Calculated properties

In2Al4As5P (P3m1) / SevenNet-l3i5 (machine-learned potential) / shear modulus (Hill average): 28.77 GPa / Young's modulus (Hill average): 74.22 GPa / elastic constant C11: 100.6 GPa / elastic constant C12: 41.43 GPa / elastic constant C13: 34.16 GPa / elastic constant C33: 108.9 GPa